First-principles data

We ran TASK on a silicon vacancy near the interface between SiO2 and Si0.75Ge0.25(110) strained to the Si lattice (0.8 angstroms inside the Si0.75Ge0.25 from interface 1, at a site with 1 O and 3 Si bonds) (remark: one site in one model; one charge is only metastable; includes a wider rearrangement of the stack; a charge may be bound only by the small cell; the same calculation in HSE06 missed its lab check) and found that its transition level above valence band of Si0.75Ge0.25 (+1/0) is -0.35 eV. We ran r2SCAN meta-GGA on interstitial H near the interface of pseudomorphic Si on Si0.75Ge0.25(001) (2.7 Å into the Si0.75Ge0.25 from interface 1, bonded to 2 Si at charge +1, bonded to 1 Si at charge -1) (remark: one site in one model; the same calculation in HSE06 missed its lab check) and found that its transition level above valence band of Si0.75Ge0.25 (+1/-1) is 0.37 eV. When interstitial germanium near the interface of a HfO2/SiO2 stack on Si0.75Ge0.25(001) strained to the Si lattice (7.0 Å into the Si0.75Ge0.25 from interface 4, the lower (001) face of Si0.75Ge0.25 against SiO2, bonded to 2 Ge + 4 Si at charge +2, bonded to 3 Si at charge -2) is calculated with HISS (remark: one site in one model; the same calculation in HSE06 missed its lab check), the transition level above valence band of Si0.75Ge0.25 (+2/0) is 0.43 eV and the transition level above valence band of Si0.75Ge0.25 (0/-1) is 1.17 eV.